Calculated properties

We ran transition-state theory on r2SCAN+rVV10 on the reaction Ru(tmm)(CO)3 → C7H5O3Ru* + H* (by C-H scission; Ru(tmm)(CO)3 = tricarbonyl(trimethylenemethane)ruthenium) at a full inhibitor layer of 1,3-diisopropylimidazol-2-ylidene (bound by IiPr → C9H15N2* + ½ H2; 1.9 per nm²), less one molecule per cell, on Ru (0001), bare (supercell area 1.57 nm², p$_{gas}$ = 10 Pa) (remark: not checked against measurements; other bonds change too; with estimated vibrations) and found that its log10 of the net rate per site in s⁻¹ at 150 °C, ignoring competing reactions is 4.2, its log10 of the net rate per site in s⁻¹ at 250 °C, ignoring competing reactions is 4.2 and its log10 of the net rate per site in s⁻¹ at 350 °C, ignoring competing reactions is 4.1.
We ran transition-state theory on rev-vdW-DF2//r2SCAN+rVV10 on the reaction O-H* + MoO2Cl2 → O-MoO2Cl* + HCl at a full inhibitor layer of butanethiol (bound by BuSH + OH* → C4H9S* + H2O; 3.8 per nm²), less one molecule per cell, on surface-hydroxylated ($\bar{1}$11)-oriented monoclinic HfO$_2$ carrying 2.3 terminally bound and 2.3 bridged OH per nm² (supercell area 1.31 nm², p$_{gas}$ = 10 Pa) (remark: not checked against measurements; from a constrained structure, not a true saddle; with estimated vibrations) and found that its log10 of the net rate per site in s⁻¹ at 250 °C, ignoring competing reactions is 0.0, its log10 of the net rate per site in s⁻¹ at 400 °C, ignoring competing reactions is 1.6 and its log10 of the net rate per site in s⁻¹ at 550 °C, ignoring competing reactions is 1.6.
When the reaction O-[C6H15Si]* + HfCl4 → O-HfCl3* + [C6H15Si]Cl at a full inhibitor layer of (tert-butyl)(dimethylamino)dimethylsilane (bound by SiMe2(tBu)(NMe2) + H* → SiC6H15* + C2H7N; 2.1 per nm²) on amorphous SiO2 with 4.1 OH per nm² (1.45 nm² cell, gas at 10 Pa) is calculated with transition-state theory on ωB97M-V//r2SCAN+rVV10 (remark: not checked against measurements; one patch of a glass that a learned potential made; the slab has a lower form; with estimated vibrations), the log10 of the net rate per site in s⁻¹ at 150 °C, ignoring competing reactions is -16.3, the log10 of the net rate per site in s⁻¹ at 250 °C, ignoring competing reactions is -13.3 and the log10 of the net rate per site in s⁻¹ at 350 °C, ignoring competing reactions is -11.3.
When the reaction Zr(NMe2)4 → Zr(NMe2)3* + NMe2* (Zr(NMe2)4 = tetrakis(dimethylamido)zirconium) at a full inhibitor layer of butanethiol (bound by BuSH → C4H9S* + ½ H2; 6.1 per nm²), less one molecule per cell, on W (110), bare (supercell area 1.48 nm², p$_{gas}$ = 10 Pa) is calculated with transition-state theory on rev-vdW-DF2//r2SCAN+rVV10 (remark: not checked against measurements; a surface atom is drawn up, over an unknown barrier; from a constrained structure, not a true saddle; the final products' energy is unknown; the reference layer relaxed to a lower form; with estimated vibrations), the log10 of the net rate per site in s⁻¹ at 150 °C, ignoring competing reactions is -67.9, the log10 of the net rate per site in s⁻¹ at 250 °C, ignoring competing reactions is -56.2 and the log10 of the net rate per site in s⁻¹ at 350 °C, ignoring competing reactions is -48.2.
We ran transition-state theory on rev-vdW-DF2//r2SCAN+rVV10 on the reaction [C8H17S]* + Ru(tmm)(CO)3 → [C8H17S]Ru(tmm)(CO)2* + CO (Ru(tmm)(CO)3 = tricarbonyl(trimethylenemethane)ruthenium) at a full inhibitor layer of 1-octanethiol (bound by OctSH → C8H17S* + ½ H2; 5.6 per nm²) on clean TiN(100) (supercell area 1.78 nm², p$_{gas}$ = 10 Pa) (remark: not checked against measurements; a structure isn't fully relaxed; from a constrained structure, not a true saddle; the final products' energy is unknown; with estimated vibrations) and found that its log10 of the net rate per site in s⁻¹ at 150 °C, ignoring competing reactions is -141.9, its log10 of the net rate per site in s⁻¹ at 250 °C, ignoring competing reactions is -115.2 and its log10 of the net rate per site in s⁻¹ at 350 °C, ignoring competing reactions is -97.1.
We ran transition-state theory on HSE06-D3(BJ)//r2SCAN+rVV10 on the reaction HfCl4 → HfCl3* + Cl* at a full inhibitor layer of aniline (bound by aniline → C6H6N* + H*; 2.7 per nm²) on clean, unfunctionalized surface of amorphous Al$_2$O$_3$ (supercell area 1.11 nm², p$_{gas}$ = 10 Pa) (remark: not checked against measurements; one patch of a glass that a learned potential made; other bonds change too; the product can fall back, so it assumes a further step that takes 1 s; with estimated vibrations) and found that its log10 of the net rate per site in s⁻¹ at 150 °C, ignoring competing reactions is -10.0, its log10 of the net rate per site in s⁻¹ at 250 °C, ignoring competing reactions is -8.8 and its log10 of the net rate per site in s⁻¹ at 350 °C, ignoring competing reactions is -9.5.
When the reaction Ru(EtCp)2 → C14H17Ru* + H* (by C-H scission; Ru(EtCp)2 = bis(ethylcyclopentadienyl)ruthenium) at a full inhibitor layer of aniline (bound by aniline → C6H6N* + ½ H2; 4.3 per nm²) on clean NiAl(110) (supercell area 0.92 nm², p$_{gas}$ = 10 Pa) is calculated with transition-state theory on rev-vdW-DF2//r2SCAN+rVV10 (remark: not checked against measurements; from a constrained structure, not a true saddle; the final products' energy is unknown; with estimated vibrations), the log10 of the net rate per site in s⁻¹ at 150 °C, ignoring competing reactions is -38.9, the log10 of the net rate per site in s⁻¹ at 250 °C, ignoring competing reactions is -31.5 and the log10 of the net rate per site in s⁻¹ at 350 °C, ignoring competing reactions is -26.5.
When the reaction [C2H5S]* + HfCl4 → Cl* + [C2H5S]HfCl3 at a full inhibitor layer of diethyl disulfide (bound by Et2S2 → 2 C2H5S*; 2.7 per nm²) on Cu (111), bare (supercell area 1.48 nm², p$_{gas}$ = 10 Pa) is calculated with transition-state theory on rev-vdW-DF2//r2SCAN+rVV10 (remark: not checked against measurements; from a constrained structure, not a true saddle; the products lie above the transition state; the separated products may be too high; the top may be a constrained point on the way into the layer; with estimated vibrations), the log10 of the net rate per site in s⁻¹ at 150 °C, ignoring competing reactions is -2.5, the log10 of the net rate per site in s⁻¹ at 250 °C, ignoring competing reactions is -0.9 and the log10 of the net rate per site in s⁻¹ at 350 °C, ignoring competing reactions is 0.1.
We ran transition-state theory on ωB97M-V//r2SCAN+rVV10 on the reaction N-H* + Ru(dmbd)(CO)3 → N-Ru(CO)3(dmbd·H)* (Ru(dmbd)(CO)3 = tricarbonyl(2,3-dimethylbutadiene)ruthenium) on β-Si3N4(0001) with 6.0 Si-H and 6.0 NH per nm² (1.50 nm² cell, gas at 10 Pa) (remark: r2SCAN+rVV10 missed its lab check on sticking probabilities; a lower path may exist; with estimated vibrations) and found that its log10 of the net rate per site in s⁻¹ at 150 °C, ignoring competing reactions is -32.5, its log10 of the net rate per site in s⁻¹ at 250 °C, ignoring competing reactions is -26.4, its log10 of the net rate per site in s⁻¹ at 350 °C, ignoring competing reactions is -22.3 and its log10 of the net rate per site in s⁻¹ at 450 °C, ignoring competing reactions is -19.3.